Q: What does r²SCAN+U give for MgCd2FeSn2O8 (space group P2221)?
A: The mass density is 6.19 g/cm^3 and the energy above the lowest-energy combination of other phases is -6 meV per atom.